DFT results

Rb3ReO4 (Imm2), +2.4% uniaxial strain along [001] by DFT (PBEsol) → E(ε) − E(0) 0.815 meV per atom, σ (uniaxial, tension positive) 0.597 GPa
As<sub>4</sub>Ga<sub>4</sub>In<sub>3</sub>Sb<sub>3</sub> (#160), under 1.5 GPa pressure by r2SCAN meta-GGA → atomic volume 27 Å³ per atom
Mg<sub>2</sub>Rh<sub>4</sub>Si<sub>3</sub>SnY<sub>2</sub> (#12), ordered, space group P-1, 46% unlike pairs by HSE06 hybrid DFT → calculated bandgap energy 0.0 eV
delafossite AlCuO<sub>2</sub> (#166), +2% axial strain in the [0001] direction by DFT (PBEsol) → electron effective mass 0.64 m_0